Computed values

In4PAsSb2 [Pmm2] was studied in PET-OMat-S+D3(BJ) (machine-learned potential), where its bulk modulus B0 equals 49 GPa.
Experiment gives Ga2O3 (β, C2/m) a smallest direct gap of 4.9 eV (ARPES). Within DFT (PBEsol), Ga2O3 [No. 160] is found to have a calculated Eg^dir of 1.929 eV.
YPdP [P63/mmc] (+3% biaxial strain in the (0001) plane, other dimensions held) was studied in DFT-LDA, where its ΔE vs. the undeformed cell equals 34.74 meV/atom and its average in-plane normal stress (+ tensile, − compressive) equals 9.807 GPa.
Within DFT-LDA, VIr [P21/m] (on the lattice of NbIr) is found to have an electronic DOS in a window of about ±0.2 eV centered on the Fermi energy of 1.074 states/eV per atom and a ⟨vF⟩ of 2.861 10⁵ m/s.